Simulation summary

crystal, space group, system, functional, result, experimental value
B6 Nb1 V4, #65, -, DFT-r2SCAN, ratio of the second-greatest to the greatest of the three principal plasma energies 0.90; share of sunlight that a flat surface absorbs 42 %; transmittance of daylight through a film 10 nm thick 23 %; plasmonic quality −ε1/ε2 at 633 nm 0.00; reflectance at 633 nm 53 %; contrast of the reflectance between polarisations at 633 nm 6 points, -
C2 La1 N2 Th3, #166, spin-orbit: if heavy, "Ziman's formula (on r2SCAN's electron-phonon coupling, with PBEsol's spin-orbit correction)", "rise of the phonon-limited resistivity with temperature at 300 K in r2SCAN, with any correction for spin-orbit coupling 0.412 % per K", -
Al4 F18 Mg1 Ni1 Tl2, #2, -, DFT-r2SCAN, density 4.96 g/cm³; energy above competing phases -8 meV/atom; cohesive energy 4.98 eV/atom, -
KCuO2, P4/mbm, -, Boltzmann equation in r2SCAN+U, "share of the lattice thermal conductivity that is tunnelling between modes at 300 K by the Boltzmann equation in r2SCAN+U 2.33 %; ratio of the lattice thermal conductivity in r2SCAN+U at 300 K in the best direction to that in the worst 10.0; lattice thermal conductivity in r2SCAN+U at 300 K in the worst direction 3.13 W/(m K); mean width of the phonons, as a share of their frequency, in r2SCAN+U at 300 K 2.9 %; mean lattice thermal conductivity at 300 K by the Boltzmann equation in r2SCAN+U 12.46 W/(m K)", -
As4 Ga2 In2 Te1 Zn1, #8, (010) surface plane, r2SCAN+rVV10, surface energy 0.7 J/m2, -
Al6 Co1 Ir1, #187, -, DFT-r2SCAN, shear modulus 74 GPa; Young's modulus 190 GPa, -
LiMgZnNb4N7, R3m, -, DFT-r2SCAN, volume 10 Å³/atom, -
Ag2 Cd1 S4 Sn1, #7, -, DFT-r2SCAN, density 4.84 g/cm³; energy above competing phases -11 meV/atom; cohesive energy 3.20 eV/atom, "Ag2 Cd1 S4 Sn1 (orthorhombic, Cmc21): density 4.9521 g/cm³ (X-ray density)"
F1 O2 V1, #53, -, DFT-r2SCAN, net magnetic moment 0.0 μB/atom, -
Ag1 Sb1 Se3 Sn1, #156, -, r2SCAN+rVV10, shear modulus 17 GPa; Young's modulus 48 GPa, -
B1 Be18 Cu1 Se20, #111, temperature: 300, Boltzmann equation in PBEsol, "mean lattice thermal conductivity at 300 K by the Boltzmann equation in PBEsol 39.09 W/(m K); lattice thermal conductivity in its worst direction at 300 K by the Boltzmann equation in PBEsol 26.33 W/(m K); ratio of the best direction's lattice thermal conductivity to the worst's at 300 K by the Boltzmann equation in PBEsol 1.73; mean width of the phonons, as a share of their frequency, at 300 K by the Boltzmann equation in PBEsol 0.22 %", -
Ir1 O4 Rh1, #65, -, DFT-r2SCAN, formation energy -1.0 eV/atom, -
H24 Ni7 Sr8, #164, -, "r2SCAN, from the optical spectrum", plasma energy of the free electrons 1.53 eV, -
Co2NiB, Pnma, (100) surface, DFT-r2SCAN, work function 4.7 eV, -
In2AlSb3, I-4m2, -, r2SCAN+rVV10, density 5.26 g/cm³; energy above competing phases 8 meV/atom; cohesive energy 3.11 eV/atom, -
Au1 Si3 Sr2, #69, -, DFT-r2SCAN, bulk modulus 70 GPa, -
ZnAs2, I4122, temperature: 300, "Boltzmann equation in PET-MAD, on a structure that the potential relaxed and DFT didn't", "mean lattice thermal conductivity at 300 K by the Boltzmann equation in a learned potential 4.10 W/(m K); lattice thermal conductivity in its best direction at 300 K by the Boltzmann equation in a learned potential 5.64 W/(m K); lattice thermal conductivity in its worst direction at 300 K by the Boltzmann equation in a learned potential 3.33 W/(m K); ratio of the best direction's lattice thermal conductivity to the worst's at 300 K by the Boltzmann equation in a learned potential 1.69; mean lattice thermal conductivity with one isotope of each element at 300 K by the Boltzmann equation in a learned potential 4.14 W/(m K); mean width of the phonons, as a share of their frequency, at 300 K by the Boltzmann equation in a learned potential 2.10 %", -
Ca3 N8 Na1 Zr4, #166, -, DFT-PBEsol, resistivity at 300 K of a square wire 8 nm wide 93.1 μΩ cm, -
Al1 Si1 Ta1, #43, spin-orbit: if heavy, "the Boltzmann equation for a metal (on r2SCAN's electron-phonon coupling, with PBEsol's spin-orbit correction)", "phonon-limited resistivity at 300 K 19.28 μΩ cm; phonon-limited resistivity at 300 K along the best direction in r2SCAN, with any correction for spin-orbit coupling 18.59 μΩ cm; ratio of the highest to the lowest resistivity by direction in r2SCAN, with any correction for spin-orbit coupling 1.11; mean free path of electrons at 300 K in r2SCAN, with any correction for spin-orbit coupling 10.0 nm; Drude lifetime of the electrons at 300 K in r2SCAN, with any correction for spin-orbit coupling 13.2 fs; resistivity at 300 K of a square wire 8 nm wide in r2SCAN, with any correction for spin-orbit coupling 36.0 μΩ cm", -
B2 W1, #59, (010) surface plane, DFT-r2SCAN, surface energy 3.4 J/m2, -
Cd2 Sb2 Sr1, #62, -, DFT-HSE06, calculated least direct gap 1.02 eV, -
Al1 N5 Ti4, #139, -, DFT-r2SCAN, formation energy -1.8 eV/atom, -
As2 Ga1 Ge1, #164, -, r2SCAN+rVV10, formation energy -0.2 eV/atom, -
I1 Po5 Te4, #139, -, r2SCAN+rVV10, formation energy 0.1 eV/atom, -